With DFT (PBE), we obtain for Ta2O5 in Cm (+3% uniaxial strain along [001]) a longest distance from Ta to its first shell of neighbours of 2.294 Å and a mean transverse strain of -0.686 %.

Calculations on TaW<sub>3</sub>Si<sub>3</sub>Ge in #25 with DFT (PBEsol) yield a longest distance from Ta to its first shell of neighbours of 2.962 Å.

Calculations on LaYTa<sub>2</sub>O<sub>8</sub> in #5 (-0.8% (100) biaxial strain) with DFT (PBEsol) yield a longest distance from Ta to its first shell of neighbours of 1.958 Å and a strain normal to the (100) plane of 0.619 %.

Calculations on Ti<sub>2</sub>TaWAl<sub>8</sub> in #44 (uniaxial [100] strain of -0.75%) with DFT (PBEsol) yield a longest distance from Ta to its first shell of neighbours of 3.078 Å and a mean transverse strain of 0.230 %.

Calculations on TiTa<sub>3</sub>NbC<sub>5</sub> in #44 (uniaxial [001] strain of +1.5%) with DFT (PBE) yield a longest distance from Ta to its first shell of neighbours of 2.253 Å and a mean transverse strain of -0.337 %.

Calculations on HfZr<sub>2</sub>Ta<sub>3</sub>N<sub>6</sub> in #25 (-1% (010) biaxial strain) with DFT (PBE) yield a longest distance from Ta to its first shell of neighbours of 2.257 Å and a strain normal to the (010) plane of 0.418 %.

With DFT (PBEsol), we obtain for TaMoN<sub>2</sub> in #44 (uniaxial [010] strain of +1.2%) a longest distance from Ta to its first shell of neighbours of 2.212 Å and a mean transverse strain of -0.299 %.

Calculations on Ta3Nb3Si4 in Amm2 (-1.6% biaxial strain in the (001) plane) with DFT (PBE) yield a longest distance from Ta to its first shell of neighbours of 2.673 Å and a strain normal to the (001) plane of 1.232 %.

With r2SCAN meta-GGA, we obtain for TaNbN in #8 (uniaxial [100] strain of -0.8%) a longest distance from Ta to its first shell of neighbours of 2.161 Å and a mean transverse strain of 0.236 %.

Calculations on HfTa<sub>2</sub>C<sub>3</sub> in #71 with DFT (PBEsol) yield a longest distance from Ta to its first shell of neighbours of 2.244 Å.

Calculations on ZrTa<sub>2</sub>C<sub>3</sub> in #11 (uniaxial [001] strain of -0.5%) with r2SCAN meta-GGA yield a longest distance from Ta to its first shell of neighbours of 2.264 Å and a mean transverse strain of 0.122 %.

With DFT (PBEsol), we obtain for Ta2NbGe6 in C222 (+2% biaxial strain in the (010) plane) a longest distance from Ta to its first shell of neighbours of 2.908 Å and a strain normal to the (010) plane of -0.921 %.